Simulation summary

Compound, Symmetry, measured, Functional, Remark, Energy of formation [eV/atom]
SnGeSi2O8, Immm, -, PBE, -, -1.9
MoCoAl2, P4/mmm, -, LDA, -, -0.4
NbW2MoS8, P-6m2, -, PET-OMat-S (machine-learned potential), doubtful: it includes the strain energy of another functional's geometry, -0.9
SnGe2Te3, Cm, -, PET-OMAD-S (machine-learned potential), -, -0.2
InAg2Ge, Fm-3m, -, PET-OMat-S (machine-learned potential), -, 0.1
In2SeS, P-3m1, -, PBE+D3(BJ), -, -0.5
beta-silicon carbide, -, "formation enthalpy -65.3 kJ/mol (β, cubic, 298 K)", MACE-MPA-0 (machine-learned potential), -, -0.3
WTa2CN2, Amm2, -, r2SCAN+rVV10, doubtful: it includes the strain energy of another functional's geometry, -0.9
InGa3P3Sb, Pmm2, -, PBE+D2, doubtful: it includes the strain energy of another functional's geometry, -0.2
ordered Sc0.5Ga0.5N, R-3m, -, WC, -, -1.3
Hf2SrBaO6, Fm-3m, -, SevenNet-l3i5 (machine-learned potential), -, -3.4
K5PS4Cl2, Amm2, -, TPSS, doubtful: it includes the strain energy of another functional's geometry, -1.3
Ga8ScCa, C2/m, -, optB88-vdW, doubtful: it includes the strain energy of another functional's geometry, -0.3
CoPdB2, P2_1/m, -, SCAN, doubtful: it includes the strain energy of another functional's geometry, -0.1
SnSi3Ge4, P-43m, -, revTPSS, -, 0.1
Tl3In3LuMg, P-4m2, -, PBEsol, -, -0.1